Simulation summary

We ran PBEsol on the band of the symmetric C-H stretch of CH3 bonded to C (one mode per cell) at the reacting site after the step O-H* + O-Si(nPr)Cl2* → (O)2Si(nPr)Cl* + HCl (earlier: Si(nPr)Cl3 binds at O-H and loses Cl as HCl) on a-SiO2 (4.1 OH/nm²) (1.5 nm² surface cell) (remark: not checked against measurements; one small patch, and a learned potential made the glass; the product may have lower forms; rough, from few k-points) and found that its IR band intensity per simulation cell (sum over both field directions parallel to the surface) is 13 km/mol.